Simulation summary

We ran r²SCAN on Cu2ZnSiTe2S2 in #42 and found that its elastic constant (C44) is 38.6 GPa, its elastic constant (C55) is 41.6 GPa and its elastic constant (C66) is 18.6 GPa.
We ran r²SCAN+rVV10 on BaMgBiH in #156 and found that its elastic constant (C11) is 83.7 GPa, its elastic constant (C12) is 27.0 GPa, its elastic constant (C13) is 18.1 GPa, its elastic constant (C33) is 40.3 GPa, its elastic constant (C44) is 28.5 GPa and its elastic constant (C14) is -10.0 GPa.
We ran r²SCAN+rVV10 on C16H28Cu4I4N4O2S2 in P-1 and found that its elastic constant (C45) is -0.9 GPa, its elastic constant (C46) is -0.2 GPa and its elastic constant (C56) is 1.2 GPa.
When PrCrO3 in #62 is calculated with r²SCAN+U, the elastic constant (C11) is 265 GPa, the elastic constant (C12) is 97.9 GPa, the elastic constant (C13) is 156 GPa, the elastic constant (C22) is 349 GPa, the elastic constant (C23) is 132 GPa and the elastic constant (C33) is 331 GPa.
We ran r²SCAN+U on K2Mn(SO4)2·2H2O in P-1 and found that its elastic constant (C45) is -5.1 GPa, its elastic constant (C46) is -0.9 GPa and its elastic constant (C56) is 2.8 GPa.
When Sc3Ag4Al4 in Immm is calculated with r²SCAN, the elastic constant (C11) is 122 GPa, the elastic constant (C12) is 54.7 GPa, the elastic constant (C13) is 63.1 GPa, the elastic constant (C22) is 192 GPa, the elastic constant (C23) is 61.8 GPa and the elastic constant (C33) is 184 GPa.
We ran r²SCAN on CaBiO3 in #15 and found that its elastic constant (C46) is 2.0 GPa.
When Na2Ho2B2TeO10 in #14 is calculated with r²SCAN, the elastic constant (C44) is 49.1 GPa, the elastic constant (C55) is 44.4 GPa, the elastic constant (C66) is 49.3 GPa, the elastic constant (C15) is -3.4 GPa, the elastic constant (C25) is 9.0 GPa and the elastic constant (C35) is -35.8 GPa.
We ran r²SCAN on Ba3Mg4Sn4 in #71 and found that its elastic constant (C11) is 74.6 GPa, its elastic constant (C12) is 28.1 GPa, its elastic constant (C13) is 15.6 GPa, its elastic constant (C22) is 67.4 GPa, its elastic constant (C23) is 11.9 GPa and its elastic constant (C33) is 93.1 GPa.
When Tm2Ni12P7 in #174 is calculated with r²SCAN, the elastic constant (C11) is 309 GPa, the elastic constant (C12) is 148 GPa, the elastic constant (C13) is 130 GPa, the elastic constant (C33) is 281 GPa and the elastic constant (C44) is 73.8 GPa.
When Ba6PdP2 in #12 is calculated with r²SCAN+rVV10, the elastic constant (C11) is 18.0 GPa, the elastic constant (C12) is 9.6 GPa, the elastic constant (C13) is 12.5 GPa, the elastic constant (C22) is 32.9 GPa, the elastic constant (C23) is 7.5 GPa and the elastic constant (C33) is 20.4 GPa.
When Ca3Ni8Cu in #166 is calculated with r²SCAN, the elastic constant (C11) is 178 GPa, the elastic constant (C12) is 85.8 GPa, the elastic constant (C13) is 67.4 GPa, the elastic constant (C33) is 194 GPa, the elastic constant (C44) is 51.3 GPa and the elastic constant (C14) is 8.5 GPa.
We ran r²SCAN on monoclinic HfO2 in P21/c and found that its elastic constant (C46) is -10.8 GPa.
When CuInF6 in #12 is calculated with r²SCAN+rVV10, the elastic constant (C11) is 190 GPa, the elastic constant (C12) is 8.5 GPa, the elastic constant (C13) is 110 GPa, the elastic constant (C22) is 50.5 GPa, the elastic constant (C23) is 10.0 GPa and the elastic constant (C33) is 161 GPa.
When HgZn2Se3 in #9 is calculated with r²SCAN+rVV10, the elastic constant (C44) is 19.7 GPa, the elastic constant (C55) is 19.3 GPa, the elastic constant (C66) is 26.4 GPa, the elastic constant (C15) is 9.1 GPa, the elastic constant (C25) is -8.6 GPa and the elastic constant (C35) is 0.4 GPa.
When Ba2VO2F5 in #2 is calculated with r²SCAN, the elastic constant (C11) is 55.0 GPa, the elastic constant (C12) is 31.4 GPa, the elastic constant (C13) is 50.2 GPa, the elastic constant (C22) is 87.1 GPa, the elastic constant (C23) is 35.1 GPa and the elastic constant (C33) is 96.9 GPa.